DFT results

[r²SCAN] hexagonal Cs2 Na1 P1 (P6_3/mmc, no. 194): ΔH_f = -0.4 eV per atom
[r²SCAN+rVV10] orthorhombic As4 Cu1 Fe3 K2 (Ibam, no. 72): ΔH_f = -0.4 eV per atom